| Compound | Space group | Case | Theory | Result |
|---|---|---|---|---|
| ZrTi3N4 | Pm-3m | - | r2SCAN | ρ(300 K) for 8 nm × 8 nm wire (r2SCAN, SOC-corrected where applicable) 27.5 uOhm cm; τ_Drude (300 K, r2SCAN, SOC-corrected where applicable) 3.8 fs; resistivity due to phonon scattering at 77 K, calculated with Ziman's formula 2.31 uOhm cm; plasma energy ħω_p calculated with r2SCAN, including any SOC shift 7.57 eV; r2SCAN phonon-limited temperature coefficient of resistivity α at 300 K with any correction for spin-orbit coupling 0.409 % per K; r2SCAN electrical resistivity anisotropy ratio (max/min, including any SOC correction) 1.00 |
| GeSr4Zn3 | Amm2, no. 38 | spin-orbit: if heavy | r2SCAN | ρ(300 K) for 8 nm × 8 nm wire (r2SCAN, SOC-corrected where applicable) 48.4 uOhm cm |
| AlLa3O | Pm-3m, no. 221 | - | r2SCAN | ρ(300 K) for 8 nm × 8 nm wire (r2SCAN, SOC-corrected where applicable) 37.9 uOhm cm; τ_Drude (300 K, r2SCAN, SOC-corrected where applicable) 13.4 fs; ρph(77 K) from Ziman's formula (r2SCAN, with any SOC correction) 4.47 uOhm cm; plasma energy ħω_p calculated with r2SCAN, including any SOC shift 3.85 eV; r2SCAN phonon-limited temperature coefficient of resistivity α at 300 K with any correction for spin-orbit coupling 0.358 % per K; r2SCAN electrical resistivity anisotropy ratio (max/min, including any SOC correction) 1.00 |
| InScZn | P-62m, no. 189 | spin-orbit: if heavy | r2SCAN | ρ(300 K) for 8 nm × 8 nm wire (r2SCAN, SOC-corrected where applicable) 55.7 uOhm cm |
| zirconium monogermanide (ZrGe) | Pnma, no. 62 | - | r2SCAN | ρ(300 K) for 8 nm × 8 nm wire (r2SCAN, SOC-corrected where applicable) 71.5 uOhm cm; τ_Drude (300 K, r2SCAN, SOC-corrected where applicable) 32.4 fs; ρph(77 K) from Ziman's formula (r2SCAN, with any SOC correction) 3.65 uOhm cm; plasma energy ħω_p calculated with r2SCAN, including any SOC shift 2.37 eV; relative temperature coefficient of the electron-phonon resistivity, d(ln ρ)/dT, at 300 K 0.370 % per K; r2SCAN electrical resistivity anisotropy ratio (max/min, including any SOC correction) 1.14 |
| osbornite (titanium nitride) | - | - | r2SCAN | ρ(300 K) for 8 nm × 8 nm wire (r2SCAN, SOC-corrected where applicable) 21.1 uOhm cm; τ_Drude (300 K, r2SCAN, SOC-corrected where applicable) 4.8 fs; ρph(77 K) from Ziman's formula (r2SCAN, with any SOC correction) 1.19 uOhm cm; plasma energy ħω_p calculated with r2SCAN, including any SOC shift 7.86 eV; r2SCAN phonon-limited temperature coefficient of resistivity α at 300 K with any correction for spin-orbit coupling 0.435 % per K; r2SCAN electrical resistivity anisotropy ratio (max/min, including any SOC correction) 1.00 |
| S2Se2Y3 | C2/m, no. 12 | - | r2SCAN | ρ(300 K) for 8 nm × 8 nm wire (r2SCAN, SOC-corrected where applicable) 59.9 uOhm cm; τ_Drude (300 K, r2SCAN, SOC-corrected where applicable) 10.9 fs; ρph(77 K) from Ziman's formula (r2SCAN, with any SOC correction) 7.30 uOhm cm; plasma energy ħω_p calculated with r2SCAN, including any SOC shift 3.12 eV; r2SCAN phonon-limited temperature coefficient of resistivity α at 300 K with any correction for spin-orbit coupling 0.363 % per K; maximum-to-minimum directional resistivity ratio 1.49 |
| Ag2Mg3 | I4/mmm, no. 139 | - | r2SCAN | ρ(300 K) for 8 nm × 8 nm wire (r2SCAN, SOC-corrected where applicable) 14.3 uOhm cm; τ_Drude (300 K, r2SCAN, SOC-corrected where applicable) 18.6 fs; ρph(77 K) from Ziman's formula (r2SCAN, with any SOC correction) 0.81 uOhm cm; plasma energy ħω_p calculated with r2SCAN, including any SOC shift 7.77 eV; r2SCAN phonon-limited temperature coefficient of resistivity α at 300 K with any correction for spin-orbit coupling 0.356 % per K; maximum-to-minimum directional resistivity ratio 1.09 |
| Cu4Ge4Sc3 | Immm, no. 71 | spin-orbit: if heavy | r2SCAN | ρ(300 K) for 8 nm × 8 nm wire (r2SCAN, SOC-corrected where applicable) 35.0 uOhm cm |
| C3O2Zr8 | R-3m, no. 166 | spin-orbit: if heavy | r2SCAN | ρ(300 K) for 8 nm × 8 nm wire (r2SCAN, SOC-corrected where applicable) 44.1 uOhm cm |
| CuGe2La | Cmcm, no. 63 | - | r2SCAN | ρ(300 K) for 8 nm × 8 nm wire (r2SCAN, SOC-corrected where applicable) 56.5 uOhm cm; τ_Drude (300 K, r2SCAN, SOC-corrected where applicable) 10.4 fs; ρph(77 K) from Ziman's formula (r2SCAN, with any SOC correction) 6.94 uOhm cm; plasma energy ħω_p calculated with r2SCAN, including any SOC shift 3.59 eV; r2SCAN phonon-limited temperature coefficient of resistivity α at 300 K with any correction for spin-orbit coupling 0.350 % per K; r2SCAN electrical resistivity anisotropy ratio (max/min, including any SOC correction) 2.46 |
| Ti3Cu4Ga4 | Immm | spin-orbit: if heavy | r2SCAN | ρ(300 K) for 8 nm × 8 nm wire (r2SCAN, SOC-corrected where applicable) 50.0 uOhm cm |
| Ti2AlC MAX phase | P63/mmc | spin-orbit: if heavy | r2SCAN | ρ(300 K) for 8 nm × 8 nm wire (r2SCAN, SOC-corrected where applicable) 16.8 uOhm cm |
| BaIn3Pd2 | Cmcm, no. 63 | - | r2SCAN | ρ(300 K) for 8 nm × 8 nm wire (r2SCAN, SOC-corrected where applicable) 62.7 uOhm cm; τ_Drude(300 K) 9.0 fs; ρph(77 K) from Ziman's formula (r2SCAN, with any SOC correction) 8.98 uOhm cm; r2SCAN plasma frequency 3.59 eV; r2SCAN phonon-limited temperature coefficient of resistivity α at 300 K with any correction for spin-orbit coupling 0.343 % per K; r2SCAN electrical resistivity anisotropy ratio (max/min, including any SOC correction) 1.24 |
| N5Sc4Ti | I4/mmm, no. 139 | - | r2SCAN | ρ(300 K) for 8 nm × 8 nm wire (r2SCAN, SOC-corrected where applicable) 51.5 uOhm cm; τ_Drude (300 K, r2SCAN, SOC-corrected where applicable) 12.5 fs; ρph(77 K) from Ziman's formula (r2SCAN, with any SOC correction) 2.53 uOhm cm; plasma energy ħω_p calculated with r2SCAN, including any SOC shift 3.57 eV; r2SCAN phonon-limited temperature coefficient of resistivity α at 300 K with any correction for spin-orbit coupling 0.444 % per K; maximum-to-minimum directional resistivity ratio 2.06 |
| CaLaZn10 | Pmmm, no. 47 | - | r2SCAN | ρ(300 K) for 8 nm × 8 nm wire (r2SCAN, SOC-corrected where applicable) 22.5 uOhm cm; τ_Drude (300 K, r2SCAN, SOC-corrected where applicable) 9.7 fs; ρph(77 K) from Ziman's formula (r2SCAN, with any SOC correction) 4.08 uOhm cm; plasma energy ħω_p calculated with r2SCAN, including any SOC shift 4.81 eV; r2SCAN phonon-limited temperature coefficient of resistivity α at 300 K with any correction for spin-orbit coupling 0.350 % per K; r2SCAN electrical resistivity anisotropy ratio (max/min, including any SOC correction) 2.65 |
| BeCu8 | I4/mmm, no. 139 | spin-orbit: if heavy | r2SCAN | ρ(300 K) for 8 nm × 8 nm wire (r2SCAN, SOC-corrected where applicable) 10.5 uOhm cm |
| As2Cu2Sr | C2/m, no. 12 | - | r2SCAN | ρ(300 K) for 8 nm × 8 nm wire (r2SCAN, SOC-corrected where applicable) 59.1 uOhm cm; τ_Drude (300 K, r2SCAN, SOC-corrected where applicable) 10.5 fs; ρph(77 K) from Ziman's formula (r2SCAN, with any SOC correction) 7.46 uOhm cm; plasma energy ħω_p calculated with r2SCAN, including any SOC shift 3.50 eV; r2SCAN phonon-limited temperature coefficient of resistivity α at 300 K with any correction for spin-orbit coupling 0.348 % per K; r2SCAN electrical resistivity anisotropy ratio (max/min, including any SOC correction) 2.95 |
| Nb2CP | P63/mmc | - | r2SCAN | ρ(300 K) for 8 nm × 8 nm wire (r2SCAN, SOC-corrected where applicable) 29.4 uOhm cm; τ_Drude (300 K, r2SCAN, SOC-corrected where applicable) 10.2 fs; ρph(77 K) from Ziman's formula (r2SCAN, with any SOC correction) 1.66 uOhm cm; plasma energy ħω_p calculated with r2SCAN, including any SOC shift 5.13 eV; r2SCAN phonon-limited temperature coefficient of resistivity α at 300 K with any correction for spin-orbit coupling 0.424 % per K; r2SCAN electrical resistivity anisotropy ratio (max/min, including any SOC correction) 1.17 |
| Sc4AlN3 | P63/mmc | - | r2SCAN | ρ(300 K) for 8 nm × 8 nm wire (r2SCAN, SOC-corrected where applicable) 31.2 uOhm cm; τ_Drude (300 K, r2SCAN, SOC-corrected where applicable) 13.1 fs; ρph(77 K) from Ziman's formula (r2SCAN, with any SOC correction) 4.00 uOhm cm; plasma energy ħω_p calculated with r2SCAN, including any SOC shift 3.72 eV; relative temperature coefficient of the electron-phonon resistivity, d(ln ρ)/dT, at 300 K 0.387 % per K; r2SCAN electrical resistivity anisotropy ratio (max/min, including any SOC correction) 16.86 |
| CuRh4Sc3 | P4/mmm, no. 123 | spin-orbit: if heavy | r2SCAN | ρ(300 K) for 8 nm × 8 nm wire (r2SCAN, SOC-corrected where applicable) 20.1 uOhm cm |
| La3OZn | Imma, no. 74 | - | r2SCAN | ρ(300 K) for 8 nm × 8 nm wire (r2SCAN, SOC-corrected where applicable) 108.6 uOhm cm; τ_Drude(300 K) 6.01 fs; ρph(77 K) from Ziman's formula (r2SCAN, with any SOC correction) 19.63 uOhm cm; r2SCAN plasma frequency 2.97 eV; r2SCAN phonon-limited temperature coefficient of resistivity α at 300 K with any correction for spin-orbit coupling 0.348 % per K; r2SCAN electrical resistivity anisotropy ratio (max/min, including any SOC correction) 1.13 |
| Ga3Ti4Zn | Fmmm, no. 69 | - | r2SCAN | ρ(300 K) for 8 nm × 8 nm wire (r2SCAN, SOC-corrected where applicable) 27.4 uOhm cm; τ_Drude (300 K, r2SCAN, SOC-corrected where applicable) 12.6 fs; resistivity due to phonon scattering at 77 K, calculated with Ziman's formula 2.96 uOhm cm; plasma energy ħω_p calculated with r2SCAN, including any SOC shift 4.06 eV; r2SCAN phonon-limited temperature coefficient of resistivity α at 300 K with any correction for spin-orbit coupling 0.379 % per K; r2SCAN electrical resistivity anisotropy ratio (max/min, including any SOC correction) 2.26 |
| Ti2Nb5 | C2/m | spin-orbit: if heavy | r2SCAN | ρ(300 K) for 8 nm × 8 nm wire (r2SCAN, SOC-corrected where applicable) 65.2 uOhm cm |